DFT results

orthorhombic YTaN<sub>2</sub>O in Fmmm, on the lattice of LaTaN2O | SCAN | hole mass (harmonic mean over directions) 0.398 m_e
triclinic C<sub>10</sub>H<sub>5</sub>Cl<sub>2</sub>NO<sub>2</sub> in P-1, at 3 GPa | rVV10 (remark: doubtful: two programs disagree under rVV10) | hole mass (harmonic mean over directions) 3.907 m_e